First-principles data

* clean molybdenum (110) surface, reaction [C4H9S]* + Ru(tmm)(CO)3 → [C4H9S]Ru(tmm)(CO)2* + CO (Ru(tmm)(CO)3 = tricarbonyl(trimethylenemethane)ruthenium) at a full inhibitor layer of butanethiol (bound by BuSH → C4H9S* + ½ H2; 5.9 per nm²), less one molecule per cell,, supercell area 1.54 nm², p_gas = 10 Pa: transition-state theory on optB88-vdW//r2SCAN+rVV10 (remark: not checked against measurements; from a constrained structure, not a true saddle; the separated products may be too high; the top may be a constrained point on the way into the layer; with estimated vibrations) log10(net TOF / s⁻¹) at 150 °C, without competing reactions -15.5, log10(net TOF / s⁻¹) at 250 °C, without competing reactions -13.0, log10(net TOF / s⁻¹) at 350 °C, without competing reactions -11.3
* HCl adsorbed on hydroxylated α-Al2O3(0001), with 15.3 bridging OH per nm², coverage 0.73 per nm², intact: r2SCAN+rVV10 (remark: at best metastable, as a reacted form is lower in r2SCAN+rVV10) shortest Cl-H···O hydrogen bond length, from adsorbate H to acceptor O 1.51 Å, largest Cl-H bond length change, adsorbed minus free molecule 0.103 Å
* the aqueous reaction CH3C(O)OOH + GeH(GeH3)3 → CH3COOH + GeH(GeH3)2(OGeH3), undissociated molecules at 1 mol/L in pure water, no explicit solvent: LC-ωPBE-D3(BJ)/SMD//B3LYP-D4 (remark: checked against only a few measurements) free energy of reaction ΔG_r (T = 25 °C) -337.6 kJ mol⁻¹
* TiN(100) (clean surface), RuO4 adsorbed on a full inhibitor layer of butylamine (bound by BuNH2 → C4H10N* + ½ H2; 5.6 per nm²), less one molecule per cell,, in-plane cell area 1.78 nm²: r2SCAN+rVV10 (remark: not checked against measurements; the adsorbed precursor has a lower state, perhaps behind a barrier) E_ads of the molecule (negative = bound) -3.57 eV
* MoSi2 (molybdenum silicide) (space group I4/mmm), C11b-type, sheared along [100] on the (010) plane, remaining stresses relaxed to zero: r2SCAN (remark: past the first instability in r2SCAN) shortest Mo–Si bond length at peak stress among bonds present in the unstrained crystal 2.45 Å, length of the longest original Mo–Si bond at the stress maximum 2.97 Å, minimum Si–Si distance at maximum stress among atoms that are neighbors in the unstrained crystal 2.44 Å, length of the longest original Si–Si bond at the stress maximum 2.97 Å
* CdSe (cadmium selenide) (space group F-43m), intrinsic SF on (111): PBEsol on r2SCAN geometries planar fault energy 3.3 mJ/m²
* La4RuCd intermetallic (space group F-43m), r²SCAN geometry: LAK + Boltzmann transport with a constant relaxation time (remark: the same calculation in r2SCAN missed its lab check on Hall coefficients for a constant mean free path) ordinary Hall coefficient R_0 in the weak-field limit at 295 K (negative for electron-like carriers) -10.3 ×10⁻¹⁰ m³/C
* Ge (space group Fd-3m), lattice Ge atom given an initial recoil energy, PKA coordinated by 4 Ge, 144-atom supercell, 0 K, recoil direction [-1 0.19 0], 47° from the direction to a bonded neighbor, impact parameter 1.5 Å with the Ge atom 4.5 Å ahead, single trajectory, PKA energy 20.6 eV: r2SCAN molecular dynamics displacement of the primary knock-on atom from its lattice site at 663.52 fs 5.70 Å
* gas-phase reaction Ru(C2H5)Cp(CO) + cyclo[NHSiH2NHSiH2] → RuH(cyclo[NSiH2NHSiH2])(C2H5)Cp(CO), second reactant: a molecular model of a silazane ring of two Si; surface modeled: silicon nitride: transition-state theory with Eckart tunneling on PW6B95-D3(BJ)//ωB97X-D3(BJ) (remark: not checked against measurements; a structure keeps a stray imaginary mode) log10 of the high-pressure-limit rate constant (cm³ molecule⁻¹ s⁻¹) at 100 °C -26.5, log10 of the high-pressure-limit rate constant (cm³ molecule⁻¹ s⁻¹) at 200 °C -24.2, log10 of the high-pressure-limit rate constant (cm³ molecule⁻¹ s⁻¹) at 300 °C -22.6, log10 of the high-pressure-limit rate constant (cm³ molecule⁻¹ s⁻¹) at 400 °C -21.5
* MoZn7 intermetallic (space group Fm-3m): rev-vdW-DF2 closest Mo-Zn contact 2.747 Å, closest Zn–Zn separation 2.747 Å
* pair of neutral Cr and Rb atoms in vacuum, lowest-energy state found, ratio of the interatomic potential to the unscreened nuclear repulsion: scalar-relativistic r2SCAN (remark: not checked against measurements) screening function φ(0.25 Å) 0.181, screening function φ(0.3 Å) 0.144, screening function φ(0.35 Å) 0.114, screening function φ(0.4 Å) 0.0892, screening function φ(0.45 Å) 0.0711, screening function φ(0.5 Å) 0.0580
* amorphous oxide with a metal composition of In:Ga:Zn = 1:3:6, Zn atom (bonded to 3 O; to 4 O without the defect; 2.43 Å from the defect) at an O vacancy holding one H (charge +1; as H on metal; the missing O was bonded to 1 In and 2 Zn; nearest metals Zn at 1.9 Å, In at 2.1 Å, Zn at 2.4 Å, Zn at 3.0 Å and Zn at 3.0 Å): HSE06 on r2SCAN geometries (remark: such values missed their lab check; a learned potential made the glass) ⁶⁷Zn C_Q 57.0 MHz
* Si(001) with an overlayer of SiO2 (model 3), Si atom (bonded to 2 O at 1.64 to 1.65 Å and 2 Si at 2.32 to 2.35 Å; 0.6 Å from the defect's centre; 0.9 Å into the Si from the interface) at a regular Si-Si bond with added F (charge 0; spin moment 1 μB; 0.5 Å into the Si from the interface) in a stack: r2SCAN ΔSCF on HSE06 geometries (remark: atoms' shifts narrowly missed their lab check; one small model of the interface; the mean of any spin-split line; the passivant doesn't stay bonded at the defect; the named bond stays whole, and another breaks; the frozen core made Si's shifts 12% too large in test molecules) Si 2p binding energy shift with respect to the same atom without the defect 0.13 eV
* the gas-phase ion-pair formation e⁻ + AlHMe → AlH⁺ + CH3⁻ + e⁻: r2SCAN-D4//ωB97X-D3(BJ) (remark: not checked against measurements) thermochemical threshold at 0 K 10.24 eV
* a-InGaZnO4 obtained at a quenching rate of 3 K ps⁻¹, Zn atom (bonded to 3 O; to 4 O without the defect; 1.93 Å from the defect) at an O vacancy (charge 0; the missing O was bonded to 1 Ga and 2 Zn; nearest metals Zn at 1.5 Å, Ga at 1.7 Å, Zn at 1.9 Å, Zn at 3.2 Å and Zn at 3.5 Å): r2SCAN (remark: such values missed their lab check; a learned potential made the glass) ⁶⁷Zn C_Q -38.6 MHz, η (EFG) 0.66
* hydroxylated monoclinic HfO2(-111), with 2.3 terminal OH and 2.3 bridging OH per nm², reaction O-H* + O-Hf(NEtMe)3* → (O)2Hf(NEtMe)2* + HNEtMe (later ligand exchange; following O-H* + Hf(NEtMe)4 → O-Hf(NEtMe)3* + HNEtMe; the grafted Hf is bonded to two O of the surface), 1.31 nm² cell: transition-state theory on rev-vdW-DF2//r2SCAN+rVV10 (remark: r2SCAN+rVV10 missed its lab check on barriers; a higher saddle may lie on the way; the products lie above the transition state) decadic logarithm of the kinetic constant for passing over the barrier, k in s⁻¹, at 100 °C 1.0, decadic logarithm of the kinetic constant for passing over the barrier, k in s⁻¹, at 200 °C 3.6, decadic logarithm of the kinetic constant for passing over the barrier, k in s⁻¹, at 300 °C 5.3, decadic logarithm of the kinetic constant for passing over the barrier, k in s⁻¹, at 400 °C 6.6